Formula  Space group  System  Method  Remark  Result
a single Cu adatom on W(110) with Pt in a quarter of its top layer  -  -  transition-state theory on r2SCAN+rVV10  not checked against measurements; the added element's arrangement is assumed; the prefactor is assumed, and may be tenfold off  per-path rate constant for adatom exchange with a surface atom at 25 °C 5.9 s⁻¹; per-path rate constant for adatom exchange with a surface atom at 100 °C 1200 s⁻¹; per-path rate constant for adatom exchange with a surface atom at 250 °C 500000 s⁻¹; per-path rate constant for adatom exchange with a surface atom at 400 °C 1.4e+07 s⁻¹
amorphous In-Ga oxide (In:Ga = 1:5)  -  Ga atom (neighbours O at 1.83, 1.84, 1.88 and 1.94 Å; nearest metal Ga at 2.80 Å; 2.63 Å from the defect) at interstitial H (charge 0; as H on metal; nearest metals Ga at 2.1 Å, Ga at 2.1 Å, Ga at 2.6 Å, Ga at 3.0 Å and Ga at 3.1 Å)  LAK on r2SCAN geometries  a learned potential made the glass; this form is never the stable one in HSE06  l = 0 component of the spin population in the atom's PAW augmentation sphere -0.002 electrons; atomic p spin population (PAW sphere) -0.003 electrons; atomic d spin population ρ$_{d}$ within the PAW radius -0.001 electrons
CaSi  Cmcm  Si_Ca–V_Ca defect complex  r2SCAN + transition-state theory with r2SCAN vibrations  this method missed its lab check on diffusion in compounds; a lower path may exist; uses lower magnetic states in which it wasn't relaxed  log10 of the defect diffusion coefficient along the a axis in cm²/s at 300 °C -10.7
gaseous La(iPrCp)3  -  name: tris(isopropylcyclopentadienyl)lanthanum  ωB97M-V//ωB97X-D3(BJ)  -  La(5d) character of the attached electron's orbital in the anion's rearranged structure 65 %; La(6s) character of the attached electron's orbital in the anion's rearranged structure 16 %; C(2p) character of the attached electron's orbital in the anion's rearranged structure 14 %; r.m.s. radius of the captured electron's orbital in the anion after structural rearrangement 2.5 Å